Calculated properties

DFT (r2SCAN) run on tetragonal CuZnSe2 (copper zinc selenide) (P-4m2) finished: lowest of the three principal plasma energies = 0.48 eV, middle principal plasma frequency normalised by the highest = 1, fraction of incident solar radiation absorbed by a flat surface = 57 %, daylight transmittance at a film thickness of 10 nm = 90 %, plasmonic quality factor −ε_1/ε_2 at 633 nm = 0.00, R at 633 nm = 13 %